formula & space group & system & method & remark & electron work function [eV] \\
\hline
(100)-oriented ZnCu3Ni4 surface & I4/mmm & 5.9 Å thick film & HISS & doubtful: the cells may be in different spin or electronic states, so their differences needn't come from the stated change & 4.90 \\
IrB & - & film with its surfaces parallel to the (100) planes, approximately 8 Å thick, with Pt on the outermost Ir sites & PBEsol & - & 5.19 \\
(10-10)-oriented Ni5Pd surface & P-62m & 3.8 Å thick film & LDA & - & 4.36 \\
(110)-oriented InAuZr surface & F-43m & 11.3 Å thick film & optB88-vdW & - & 4.34 \\
OsKOCl4 & - & Cs substituting for K (Cs_{K}) in a sheet, 1 out of 4 & mBEEF & - & 7.09 \\
Ni3N & P6322 & (11-20) surface, 6.8 Å film & r2SCAN+rVV10 & - & 4.66 \\
Al5NiRh2Ru2 & - & film with its surfaces parallel to the (110) planes, approximately 8 Å thick, with Ir on the outermost Ru sites & LDA & - & 4.95 \\
HfRhSi & Pnma & (001) surface, 11.1 Å film & LDA & - & 3.68 \\
CuIr & - & film with its surfaces parallel to the (110) planes, ~8 Å thick ({110} of the parent tetragonal lattice), outermost Cu replaced by Ag & BEEF-vdW & - & 5.23 \\
PdSnSe3 & - & Bi substituting for Se (next to 3 Pd) in a sheet, 1 in 12 & LDA & doubtful & 5.53 \\
(100)-oriented Ru2TbP2 surface & I4/mmm & 6.0 Å thick film & r2SCAN & - & 4.09 \\
(111)-oriented RhCa2 surface & Fm-3m & 7.9 Å thick film & r2SCAN & - & 2.54 \\
La3GeS2 & P-3m1 & (11-20) surface, 8.5 Å film & SOGGA & - & 2.88 \\
(11-20)-oriented NiPdCo4 surface & P-6m2 & 3.8 Å thick film & PBEsol+SOC & - & 4.65 \\
(110)-oriented TaTiMg surface & P4/nmm & 4.6 Å thick film & r2SCAN+SOC & - & 4.03 \\
NbCr2 & P63/mmc & (10-10) surface, 12.6 Å film & PBEsol & - & 4.27 \\